Calculated properties

Br6PdSr (R-3, rhombohedral) was studied in LDA, where its bulk modulus equals 39 GPa.

Within HISS, AuPd9Sn2 (P4/mmm, tetragonal) is found to have an electronic density of states near the Fermi level (within about 0.4 eV) of 0.368 states/eV per atom.

Within PET-OMat-S (machine-learned potential), CoNi5Pt2 (I4/mmm, tetragonal) is found to have a lowest optical phonon frequency at Γ (imaginary shown as negative) of 98.00 cm⁻¹.

Within HSE06, Ir3V (Pm-3m, cubic) is found to have a theoretical energy gap of 0.00 eV.

Within WC, Cd2Mg3O8Zn3 (Cm, monoclinic) (at 6 GPa) is found to have a theoretical min. direct gap of 0.620 eV.

LaLuO3 (P3m1, trigonal) (+0.8% biaxial strain in the (11-20) plane) was studied in r2SCAN, where its volume per atom equals 14.7 Å3/atom.

Within LDA, LiH3N3C3S3Cl (R3m, rhombohedral) is found to have a ΔHf of -0.37 eV atom⁻¹.

Within SG4, AlNaSe4Zn2 (I-42m, tetragonal) (remark: without LO-TO splitting) is found to have a highest-frequency Γ mode without LO–TO splitting of 358 cm⁻¹.

Within PBEsol, AsBiCa2OSr2 (I4mm, tetragonal) (+1.5% biaxial strain in the (110) plane) is found to have an absorption edge at α = 10 μm⁻¹ of 1.859 eV, a reflectance at 589 nm of 36.30 %, a refractive index at a wavelength of 589 nm of 3.787, a refractive index at a wavelength of 193 nm of 1.152 and an imaginary refractive index (193 nm) of 1.745.

AlGeIr2Mn2Ti2 (P-4m2, tetragonal) was studied in PBEsol, where its magnetic moment equals 0.09 μ_B/atom.

Within PBEsol, Mg3Se2SnTe2 (R3m, rhombohedral) is found to have a volume per atom of 24.5 Å3/atom.

Within PET-OMat-S (machine-learned potential), Pt2NiCu3 (C2/m) (remark: without LO-TO splitting) is found to have a highest-frequency Γ mode without LO–TO splitting of 247 cm⁻¹.